[PET-MAD-S 1.6 (machine-learned potential)] Sr2NF (space group R-3m) (remark: without LO-TO splitting): highest zone-center phonon = 428 cm-1
[r²SCAN] BiIn2Ni4Ti4Sb (space group I-4) (remark: without LO-TO splitting): highest zone-center phonon = 261 cm-1
[CHGNet 0.3.0 (machine-learned potential)] NiCo2Ru2 (space group P2/m), -3% biaxial (001) strain at constant perpendicular cell length (remark: without LO-TO splitting): highest zone-center phonon = 262 cm-1
[GGA-PBEsol] Ti3C2V (space group P63/mmc) (remark: without LO-TO splitting): highest zone-center phonon = 677 cm-1
[PET-OMat-S (machine-learned potential)] Cu2ZrSc3 (space group P4/mmm), (001) biaxial strain, ε = +2.4% (remark: without LO-TO splitting): highest zone-center phonon = 210 cm-1
[r²SCAN] Sr4Au4As3P (space group Imm2) (remark: without LO-TO splitting): highest zone-center phonon = 307 cm-1
[PET-OMat-S (machine-learned potential)] ZrTa5CN2 (space group P3m1) (remark: without LO-TO splitting): highest zone-center phonon = 617 cm-1
[GGA-PBEsol] GaAl2In3Sb6 (space group P31m), (0001) biaxial strain, ε = +0.75% (remark: without LO-TO splitting): highest zone-center phonon = 294 cm-1
[GGA-PBEsol] CrCdInF6 (space group P312) (remark: without LO-TO splitting): highest zone-center phonon = 487 cm-1
[r²SCAN] LiVF6 (space group C2/m), -1.2% uniaxial strain along [001] (remark: without LO-TO splitting): highest zone-center phonon = 689 cm-1
[GGA-PBEsol] Fe3Ni2 (space group Immm) (remark: without LO-TO splitting): highest zone-center phonon = 291 cm-1
[GGA-PBEsol] L12 AlNi3, (110) biaxial strain, ε = +2.4% (remark: without LO-TO splitting): highest zone-center phonon = 342 cm-1
[r²SCAN] Nb2Cu4TlKS8 (space group Pm) (remark: without LO-TO splitting): highest zone-center phonon = 445 cm-1
[HSE] PdSrF6 (space group Fm-3m), +3% biaxial (001) strain at constant perpendicular cell length (remark: without LO-TO splitting): highest zone-center phonon = 611 cm-1
[HSE12] Cs2SrCdBi2 (space group P-4m2), on the lattice of Cs2SrMgBi2 (remark: without LO-TO splitting): highest zone-center phonon = 138 cm-1
[GGA-PBEsol] Sn2BaTe3 (space group C2/c) (remark: without LO-TO splitting): highest zone-center phonon = 144 cm-1
[PET-MAD-S 1.6 (machine-learned potential)] Rb3YCl6 (space group R-3) (remark: without LO-TO splitting): highest zone-center phonon = 265 cm-1
[PET-OMat-S (machine-learned potential)] Zn3Cd2MgTe6 (space group P3m1) (remark: without LO-TO splitting): highest zone-center phonon = 264 cm-1
[SOGGA] AlScN2 (space group P4/nmm), at 1.5 GPa (remark: without LO-TO splitting): highest zone-center phonon = 774 cm-1
[GGA-PBEsol] CoB (space group Cmcm), +2.25% shear strain between [010] and [100] (remark: without LO-TO splitting): highest zone-center phonon = 697 cm-1
[HSE12s] PdCaF6 (space group Fm-3m) (remark: without LO-TO splitting): highest zone-center phonon = 671 cm-1
[HSE] AlPt6Mg (space group P4/mmm) (remark: without LO-TO splitting): highest zone-center phonon = 294 cm-1
[SevenNet-l3i5 (machine-learned potential)] IrNbMo2 (space group P42/mmc) (remark: without LO-TO splitting): highest zone-center phonon = 297 cm-1
[HSE06+D3] LuHAt2 (space group P63/mmc) (remark: without LO-TO splitting): highest zone-center phonon = 857 cm-1